First-principles data

formula; symmetry; case; functional; remark; result; experiment
In2Te3; Cm; S on the Te site (3-fold site), 1/21 substitution; PBEsol; -; "lattice parameter along the a axis 7.501 Å; lattice parameter b 13.04 Å; cell length c 4.331 Å; mean distance between the dopant and its 3 nearest neighbours 2.549 Å; relative change in volume per atom -1.236 %"; -
AuZr3; P4/mmm; (110) surface, d_slab = 11.3 Å; r2SCAN+SOC; -; theoretical Eg 0.00 eV; bulk AuZr3 (Pm-3n): band gap 0 eV (a metal, no gap)
AgPd2La3; R-3c; neutral Ag-on-Pd antisite, 24-atom simulation cell, with respect to the elemental phases; rev-vdW-DF2; doubtful: it includes the strain energy of another functional's geometry; formation energy E_f 1.27 eV; -
Sr5Al5Sn; P-6m2; neutral Sr vacancy (16-fold site), 44-atom cell; PBEsol; -; N(E) within ~0.4 eV of EF 0.492 states/eV per atom; -
Ba2Au3Ge; Pmm2; -; r2SCAN; -; formation energy from the elements -0.74 eV per atom; -
PdPtSrO6; P312; (11-20) surface, d_slab = 7.8 Å; r2SCAN; -; γ_surf 1.37 J m-2; -
Ge7S3SeTe3; P1; neutral interstitial S, 70-atom simulation cell, with respect to the elemental phases; LDA; doubtful: it includes the strain energy of another functional's geometry; formation energy E_f 0.52 eV; -
BaGa2SiSe6; P1; neutral Se vacancy (site 4 of 6), 30-atom cell; LC-ωPBE; -; "theoretical max. energy gap near EF 7.818 eV; theoretical electronic gap between occupied and empty levels 7.818 eV"; undoped BaGa2SiSe6 (trigonal, R3): band gap 2.88 eV
Zn2Cu3Mg; -; (10-10) film, thickness ~11 Å, Ag replacing the outermost Cu atoms; r2SCAN; doubtful; N(E) within ~0.2 eV of EF 0.370 states/eV per atom; -
Sn3TeSe8; -; I substituting for Se (next to 3 Sn) in a sheet, 1 in 24; r2SCAN; -; electron work function 5.08 eV; -
Rh4IrNb5; P4/mmm; (101) surface, d_slab = 11.2 Å; HSE06; -; theoretical Eg 0.00 eV; -
Mg2SeI2; R-3m; -; HSE06+D3; -; theoretical Eg 3.49 eV; -